| Crystal | Symmetry | Case | Theory | Volume [A^3/atom] |
|---|---|---|---|---|
| Ge4H11NO2Te | No. 31 | - | r2SCAN+D3(BJ) | 15 |
| C6H2F4O2 | No. 14 | +2% biaxial strain in the (010) plane | HSE06+D3(BJ) | 11 |